DFT results

We ran r2SCAN ΔSCF on HSE06 geometries on a Si atom (bonded to 4 O at 1.61 to 1.63 Å; 4.9 Å into the amorphous SiO2 from the interface) in a stack of SiO2 on Si(001) (model 2) (remark: atoms' shifts narrowly missed their lab check; one small model of the interface; the frozen core made Si's shifts 12% too large in test molecules; includes this model's interface dipole) and found that its core-level Si 2p binding-energy shift (relative to the mean line inside the Si) is 4.36 eV.
When a Sn_{Si}-N_{Si} pair in silicon (charge +1, atom: Si with 1 N at 1.96 Å and 3 Si at 2.39 to 2.42 Å, 2.0 Å from the defect) is calculated with HSE06 ΔSCF on r2SCAN geometries (remark: such values missed their lab check; one k-point can split like atoms by about 0.3 eV; the frozen core may make Si's shifts 10 to 20% too large), the core-level Si 2p binding-energy shift (relative to the perfect crystal) is 1.46 eV.
When a Si atom (bonded to 4 O at 1.59 to 1.63 Å; 4.7 Å into the amorphous SiO2 from the interface at the Si face (0001) of 4H-SiC) in a stack of SiO2 on the polar faces of 4H-SiC (model 4) is calculated with r2SCAN ΔSCF on HSE06 geometries (remark: atoms' shifts narrowly missed their lab check; one small model of the interface; the frozen core made Si's shifts 12% too large in test molecules; includes this model's interface dipole), the core-level Si 2p binding-energy shift (relative to the mean line inside the 4H-SiC) is 2.65 eV.